compound	system	theory	remark	result
gaseous CuCl(C2Me2)⁺	doublet, cation of: (2-butyne)chlorocopper	ωB97X-D3(BJ)	-	net atomic charge of copper in the Hirshfeld scheme 0.64 e; net atomic charge of chlorine in the Hirshfeld scheme -0.01 e; Hirshfeld charge on the 2-butyne ligand 0.38 e; Hirshfeld spin population on the Cu atom 0.41; Hirshfeld spin population on the Cl atom 0.52; Hirshfeld spin population on the 2-butyne ligand 0.07
gaseous CuCl(PF3)⁻	doublet, anion of: chloro(trifluorophosphine)copper	ωB97X-D3(BJ)	-	net atomic charge of copper in the Hirshfeld scheme 0.17 e; net atomic charge of chlorine in the Hirshfeld scheme -0.53 e; Hirshfeld charge of the trifluorophosphine ligand -0.64 e; Hirshfeld spin population on the Cu atom 0.08; Hirshfeld spin population on the Cl atom 0.01; Hirshfeld spin population on the trifluorophosphine ligand 0.91
gaseous CuF2⁺	triplet, cation of: copper difluoride	ωB97X-D3(BJ)	a ground state's spin is unsure	net atomic charge of copper in the Hirshfeld scheme 1.15 e; minimum Hirshfeld charge on a single F atom -0.18 e; most positive F net atomic charge by Hirshfeld partitioning 0.03 e; Hirshfeld spin population on the Cu atom 0.96; lowest integrated spin density on a single F atom (Hirshfeld partitioning) 0.36; highest Hirshfeld spin population among the fluorine atoms 0.69
gaseous CuClBr	name: bromochlorocopper	ωB97X-D3(BJ)	-	net atomic charge of copper in the Hirshfeld scheme 0.50 e; net atomic charge of chlorine in the Hirshfeld scheme -0.29 e; net atomic charge of bromine in the Hirshfeld scheme -0.21 e; Hirshfeld spin population on the Cu atom 0.52; Hirshfeld spin population on the Cl atom 0.20; Hirshfeld spin population on the Br atom 0.28
gaseous Cu(acac)(C2H4)⁺	doublet, cation of: (acetylacetonato)(ethylene)copper	ωB97X-D3(BJ)	-	net atomic charge of copper in the Hirshfeld scheme 0.47 e; net charge on the acac moiety from Hirshfeld population analysis 0.41 e; Hirshfeld charge on the C2H4 ligand 0.12 e; Hirshfeld spin population on the Cu atom 0.02; Hirshfeld spin population on the acetylacetonato ligand 0.98; Hirshfeld spin population on the ethylene ligand 0.00
gaseous Cu(acac)(NH3)	name: (acetylacetonato)(ammine)copper	ωB97X-D3(BJ)	-	net atomic charge of copper in the Hirshfeld scheme 0.30 e; net charge on the acac moiety from Hirshfeld population analysis -0.49 e; Hirshfeld partial charge of the ammonia ligand 0.19 e
gaseous Cu(CO)3⁺	singlet, cation of: tricarbonylcopper	ωB97X-D3(BJ)	-	net atomic charge of copper in the Hirshfeld scheme 0.52 e; Hirshfeld charge per carbonyl ligand 0.16 e
gaseous CuClBr⁻	singlet, anion of: bromochlorocopper	ωB97X-D3(BJ)	-	net atomic charge of copper in the Hirshfeld scheme 0.10 e; net atomic charge of chlorine in the Hirshfeld scheme -0.55 e; net atomic charge of bromine in the Hirshfeld scheme -0.55 e
gaseous CuO⁻	singlet, anion of: copper monoxide	ωB97X-D3(BJ)	-	net atomic charge of copper in the Hirshfeld scheme -0.22 e; net atomic charge of oxygen in the Hirshfeld scheme -0.78 e
gaseous CuCl(C2Me2)	name: (2-butyne)chlorocopper	ωB97X-D3(BJ)	-	net atomic charge of copper in the Hirshfeld scheme 0.36 e; net atomic charge of chlorine in the Hirshfeld scheme -0.46 e; Hirshfeld charge on the 2-butyne ligand 0.10 e
gaseous CuFCl⁻	singlet, anion of: chlorofluorocopper	ωB97X-D3(BJ)	-	net atomic charge of copper in the Hirshfeld scheme 0.11 e; net atomic charge of fluorine in the Hirshfeld scheme -0.54 e; net atomic charge of chlorine in the Hirshfeld scheme -0.56 e
gaseous CuF(NH2)	name: amidofluorocopper	ωB97X-D3(BJ)	-	net atomic charge of copper in the Hirshfeld scheme 0.52 e; net atomic charge of fluorine in the Hirshfeld scheme -0.45 e; total Hirshfeld charge of the coordinated NH2 group -0.07 e; Hirshfeld spin population on the Cu atom 0.45; Hirshfeld spin population on the F atom 0.05; Hirshfeld spin population on the NH2 ligand 0.50
gaseous CuCl(SMe2)⁺	doublet, cation of: chloro(dimethyl sulfide)copper	ωB97X-D3(BJ)	-	net atomic charge of copper in the Hirshfeld scheme 0.64 e; net atomic charge of chlorine in the Hirshfeld scheme -0.17 e; Hirshfeld charge on the dimethyl sulfide ligand 0.53 e; Hirshfeld spin population on the Cu atom 0.47; Hirshfeld spin population on the Cl atom 0.32; Hirshfeld spin population on the dimethyl sulfide ligand 0.22
gaseous Cu(OAc)⁻	doublet, rearranged, anion of: (acetato)copper	ωB97X-D3(BJ)	-	net atomic charge of copper in the Hirshfeld scheme -0.26 e; Hirshfeld spin population on the Cu atom 0.92
gaseous CuCp(OH2)⁻	doublet, in loosely held pieces, anion of: aqua(cyclopentadienyl)copper	ωB97X-D3(BJ)	-	net atomic charge of copper in the Hirshfeld scheme -0.20 e; Hirshfeld spin population on the Cu atom 0.88
gaseous CuH(vtms)⁺	doublet, rearranged, cation of: hydrido(vinyltrimethylsilane)copper	ωB97X-D3(BJ)	-	net atomic charge of copper in the Hirshfeld scheme 0.61 e; Hirshfeld spin population on the Cu atom 0.26
gaseous CuF2⁻	singlet, anion of: copper difluoride	ωB97X-D3(BJ)	-	net atomic charge of copper in the Hirshfeld scheme 0.09 e; Hirshfeld charge on each F atom -0.55 e
gaseous Cu(OH)	name: hydroxocopper	ωB97X-D3(BJ)	-	net atomic charge of copper in the Hirshfeld scheme 0.40 e; hydroxo ligand Hirshfeld charge q(OH) -0.40 e
gaseous CuCp(C2Me2)	name: (2-butyne)(cyclopentadienyl)copper	ωB97X-D3(BJ)	-	net atomic charge of copper in the Hirshfeld scheme 0.40 e; q_Hirshfeld(Cp) -0.43 e; Hirshfeld charge on the 2-butyne ligand 0.02 e
gaseous Cu(PF3)⁻	singlet, anion of: (trifluorophosphine)copper	ωB97X-D3(BJ)	-	net atomic charge of copper in the Hirshfeld scheme -0.57 e; Hirshfeld charge of the trifluorophosphine ligand -0.43 e
gaseous CuCp(C2H4)⁻	doublet, rearranged, anion of: (cyclopentadienyl)(ethylene)copper	ωB97X-D3(BJ)	the ion is at best metastable	net atomic charge of copper in the Hirshfeld scheme 0.34 e; Hirshfeld spin population on the Cu atom 0.21
gaseous CuO⁺	triplet, cation of: copper monoxide	ωB97X-D3(BJ)	-	net atomic charge of copper in the Hirshfeld scheme 0.90 e; net atomic charge of oxygen in the Hirshfeld scheme 0.10 e; Hirshfeld spin population on the Cu atom 0.27; Hirshfeld spin population on the O atom 1.73
gaseous CuCp(PF3)	name: (cyclopentadienyl)(trifluorophosphine)copper	ωB97X-D3(BJ)	-	net atomic charge of copper in the Hirshfeld scheme 0.34 e; q_Hirshfeld(Cp) -0.35 e; Hirshfeld charge of the trifluorophosphine ligand 0.00 e